Simulation summary

[r2SCAN] Li7MgGa3Al4O15 [C2/m], neutral Ga vacancy: change of the net moment by a vacancy = 3 μB
[r²SCAN+rVV10] InAgTlLiSe4 [I-4], neutral missing Ag atom: change of the net moment by a vacancy = 0.00 μB
[r2SCAN] BeZn20S20 [P1], neutral missing Zn atom: change of the net moment by a vacancy = 0.00 μB
[r2SCAN] GaMgON [Pca2_1], neutral missing Ga atom: change of the net moment by a vacancy = 1 μB
[r2SCAN] NbRbTeO6 [Imma], neutral missing O atom: change of the net moment by a vacancy = 0.00 μB
[r²SCAN+U] NaCaMnV2P3O12 [C2/c], neutral missing Mn atom: change of the net moment by a vacancy = 3 μB
[r2SCAN] Al4Sc6N3 [C2/m], neutral missing Al atom: change of the net moment by a vacancy = 0.00 μB
[r2SCAN] IrHoSb [P-62m], neutral missing Ho atom (remark: 4f moments left out): change of the net moment by a vacancy = 0.00 μB
[r²SCAN+U] Rb2CoWTe2O12 [C2/m], neutral O vacancy: change of the net moment by a vacancy = 0.00 μB
[r2SCAN] VNbC [P3m1], neutral missing C atom: change of the net moment by a vacancy = 0.00 μB
[r²SCAN+rVV10] NaAcTeSe [R3m], neutral Se vacancy: change of the net moment by a vacancy = 0.00 μB
[r2SCAN] Mo6La2S9 [P-1], neutral missing S atom: change of the net moment by a vacancy = 0.00 μB
[r2SCAN] Th16CoNi14CuN32 [I4], neutral missing N atom: change of the net moment by a vacancy = 0.07 μB
[r2SCAN] CsAlSnO4 [P21], neutral O vacancy: change of the net moment by a vacancy = 0.00 μB
[r2SCAN] BiNaS2 [C2/c], neutral missing Bi atom: change of the net moment by a vacancy = 0.97 μB
[r²SCAN+U] Ca3VO4 [Cmmm], neutral V vacancy: change of the net moment by a vacancy = 1 μB
[r2SCAN] VW2Ni4Pt2 [Immm], neutral Ni vacancy: change of the net moment by a vacancy = 0.00 μB
[r²SCAN+rVV10] BiLi3O4 [P2/c], neutral missing O atom: change of the net moment by a vacancy = 0.00 μB
[r²SCAN+rVV10] BiLi7Te2 [Immm], neutral missing Te atom: change of the net moment by a vacancy = 0.00 μB
[r2SCAN] AlMn3 [I4/mmm], neutral missing Mn atom: change of the net moment by a vacancy = -1.94 μB
[r2SCAN] Ga2V3N2 [P-6m2], neutral missing Ga atom: change of the net moment by a vacancy = 1.14 μB
[r2SCAN] Mn2NiCuS4 [I-42m], neutral missing Cu atom: change of the net moment by a vacancy = -1 μB
[r2SCAN] orthorhombic MgSiN2 [Pna21], neutral N vacancy: change of the net moment by a vacancy = 1 μB
[r2SCAN] Cd2SiO4 [Pnma], neutral missing Cd atom: change of the net moment by a vacancy = 1.94 μB